DFT results

r²SCAN gives Sc4Ru2ZnGa (space group R-3m, No. 166) a ρλ figure of merit along the worst transport axis of 13.2 ×10⁻¹⁶ Ω m².
r²SCAN+rVV10 predicts that C12H9Cl2NO4 (space group P-1, No. 2) has a principal EFG component Vzz at the N site of 2.30 ×10²¹ V/m², a quadrupole asymmetry parameter for nitrogen of 0.35, a magnitude of the N quadrupole coupling constant of 1.13 MHz and a highest N NQR frequency of 0.951 MHz.
r²SCAN+rVV10 gives Bi3MnSe6 (space group R3) (remark: metallic, and in good metals electrons carry most of the heat) a ratio of bulk to shear moduli (K/G) of 4.89, a vl of 3.16 km/s, a vt of 1.27 km/s, an average sound velocity of 1.44 km/s, a Debye temp. of 141 K and an amorphous limit of the lattice thermal conductivity of 0.34 W/(m K).
r²SCAN+rVV10 predicts that C18H26N2O20Yb2 (space group P-1) has a saturation magnetisation μ_0M_s of 0.036 T.
r²SCAN predicts that Y2RhPd3Ga4 (space group P-4m2) has a mean atomic volume of 18.1 Å3/atom.
r²SCAN with spin–orbit coupling gives KReF8 (space group P4/nmm, No. 129) a r2SCAN gap with SOC of 2.20 eV.
r²SCAN predicts that Zr2Cu3Ga4 (space group Cmce, No. 64) has a mean atomic volume of 15.4 Å3/atom.
r²SCAN gives Pd15CuIn4 (space group P4/mmm) a mean atomic volume of 15.6 Å3/atom.
r²SCAN with spin–orbit coupling predicts that TlMnCl3 (thallium manganese trichloride) (space group Pnma, No. 62) has a MAE/V of 0.0016 MJ/m³ and a magnetocrystalline anisotropy (MCA) of 0.0013 meV per magnetic atom.
r²SCAN with spin–orbit coupling gives C8H4F6N4Zn (space group P64) a hole-band spin splitting of 0.00 meV and a conduction-band spin splitting Δc of 0.00 meV.
r²SCAN predicts that Fe2Pt5Ga (space group Pbam) has a magnetic moment per atom of 0.00 μ_B/atom.
r²SCAN predicts that Li2TiTaIr2Ga2 (space group P-4m2, No. 115) has a NN Li–Ga separation of 2.61 angstrom, a NN Li–Ti separation of 2.61 angstrom, a NN Ir–Ga separation of 2.63 angstrom and a NN Ta–Ir separation of 2.63 angstrom.
r²SCAN predicts that W2P3 (space group C2/m) has a lightness (L*) of 72, a colour parameter a* of 0.00, a color parameter b* of 4 and a CIELAB chroma of 4.
r²SCAN+U+rVV10 predicts that Cs2FeBr4 (space group P-1, No. 2) has a principal EFG component Vzz at the Fe site of 19.4 ×10²¹ V/m² and a quadrupole asymmetry parameter for iron of 0.07.
HSE06 predicts that Li3RuH7 (space group P42/mnm, No. 136) has a computed minimum direct energy gap of 3.86 eV and a bandgap calculated with spin–orbit coupling (SOC) of 3.82 eV.
r²SCAN predicts that HfTiNbPt (space group P4mm, No. 99) has a free-carrier plasma energy without interband screening of 5.38 eV, a minimum principal-axis bare plasma energy ħω_p,min of 4.23 eV, an energy of the lowest plasmon mode of 13.07 eV, a Q_LSP (−ε′/ε″) at 633 nm of 0.35, a solar absorptance of an opaque sample of 35 % and a T_lum (film thickness 10 nm) of 23 %.
HSE06 gives PuSF (space group P4/nmm, No. 129) a computed band gap of 0.36 eV.
r²SCAN predicts that Ba2Ir3PtSn4 (space group P-4m2, No. 115) has an imaginary part of the interband dielectric function at 0.5 eV of 68, an imaginary part of the interband dielectric function at 0.75 eV of 49, an imaginary part of the interband dielectric function at 1 eV of 37, an imaginary part of the interband dielectric function at 1.25 eV of 23, an imaginary part of the interband dielectric function at 1.5 eV of 17 and an imaginary part of the interband dielectric function at 2 eV of 15.
r²SCAN gives PbPuO5 (space group C2/c, No. 15) a Pu local moment of 0.09 μ_B.
r²SCAN gives Ni5Zn2B2 (space group Cmce, No. 64) an ωp of 3.13 eV, a square root of the mean-square Fermi velocity of 3.25 ×10⁵ m/s, a λ × ρ0 of 17.9 ×10⁻¹⁶ Ω m², a lowest Drude plasma frequency of 3.05 eV, a largest principal value of ωp of 3.20 eV and a ρλ product along the best axis of 16.4 ×10⁻¹⁶ Ω m².
r²SCAN predicts that Ni20AlB14 (space group Fm-3m, No. 225) has a real part ε1 of the complex permittivity for 633 nm light of -4.1 and a dielectric loss factor ε″ at 633 nm wavelength of 16.
r²SCAN predicts that HoNiGe2 (space group Cmcm, No. 63) has a reflectivity (450 nm) of 48 %, a reflectivity (550 nm) of 47 %, a reflectivity (633 nm) of 49 % and a reflectivity (650 nm) of 50 %.
r²SCAN predicts that K2(H6TeO6)(SeO4) (space group C2/c) has a density of states effective mass for electrons of 0.69 m0, an effective density of states at the conduction band edge at 300 K of 1.4e+19 cm^-3, an energy of the next conduction band above the lowest one of 0.42 eV, a hole effective mass of 20 m0, a hole density-of-states effective mass of 16 m0 and a 300 K effective density of valence-band states NV of 1.7e+21 cm^-3.
r²SCAN+rVV10 gives C10H12BrNO4 (space group P-1, No. 2) a NN C–H separation of 1.08 angstrom, a NN O–N separation of 1.23 angstrom, a C–C nearest-neighbor distance of 1.38 angstrom, a NN C–O separation of 1.40 angstrom and a NN C–Br separation of 1.95 angstrom.